Computed values

1. CS₂ (carbon disulphide) (space group Pa3̄), (001) in-plane biaxial strain of +1.6%: HSE06+D3 calculated bandgap energy 4.4 eV
2. NiAlAsSe (space group R3m), keeping the ZnAlAsSe lattice: HISS calculated bandgap energy 0.0 eV
3. CsRbH₂Cl₄ (space group I422), P = 0.5 GPa: HSE06 calculated bandgap energy 6.7 eV
4. PtSiGe (space group Imma): PBEsol calculated bandgap energy 0.0 eV
5. NbCo₆Ti₅ (space group Cmmm), P = 4 GPa: PBEsol calculated bandgap energy 0.0 eV
6. Pb₂CdS₂Se (space group C2): RS-DDH calculated bandgap energy 0.9 eV
7. C₃H₅NS₂ (space group P1̄), P = 6 GPa: MN15-L calculated bandgap energy 3.0 eV
8. TiMoPtSi₃ (space group Amm2), -1.2% axial strain in the [001] direction: PBEsol calculated bandgap energy 0.0 eV
9. Sn₄Hg₂S₃Te₃ (space group Pm), P = 3 GPa: HSEsol calculated bandgap energy 0.7 eV
10. SrO (space group Pm-3m), at 20 GPa: HSE06 calculated bandgap energy 4.2 eV; vs measured: SrO (Fm-3m) at ambient pressure: band gap = 5.8 eV
11. NaCaScF6 (space group P3), on the lattice of NaCaYF6: LDA calculated bandgap energy 6.0 eV
12. Y2PtZn (space group P4/mmm), on the lattice of Y2NiZn: PBEsol calculated bandgap energy 0.0 eV
13. BaSrMgGa₂Bi₄ (space group Cm): HSE06 calculated bandgap energy 0.0 eV
14. W (wolfram), -1.5% axial strain in the [111] direction: HSE06 calculated bandgap energy 0.0 eV; vs measured: unstrained W (Im-3m): band gap = 0 eV (a metal, no gap)
15. CaSc₂CSn (space group P4/mmm): HSE06 calculated bandgap energy 0.0 eV
16. Ta₂NbWSe₈ (space group Pmm2), +4.5% biaxial strain in (010), no Poisson relaxation: TM calculated bandgap energy 0.0 eV